{"compound": "hydroxylated m-HfO₂(1̄11) with terminal and bridging OH coverages of 2.3 and 2.3 nm⁻²", "system": "Cl atom (in Cl2OV; bonded to V) of the adsorbed product of the step O-H* + VOCl3 → O-VOCl2* + HCl, coverage = 0.76/nm2", "method": "HSE06 ΔSCF on r²SCAN+rVV10 geometries", "remark": "not checked against measurements; the product may have lower forms", "Cl 2p3/2 XPS chemical shift referenced to the Cl atom bonded to V in the free VOCl₃ molecule [eV]": -2.70}